1. (10-10) facet of LaCl3, top La atom (originally bonded to 8 Cl) carrying 3 OH (the surface has 3 Cl fewer), 1.96 nm^2 surface supercell: r2SCAN+rVV10 Bader charge of the La atom 2.22 e, total Bader charge of the ligands -2.14 e, outward displacement of the La atom -0.27 Å, length of the La atom's shortest bond to the surface 2.89 Å, number of the La atom's remaining bonds to the surface 5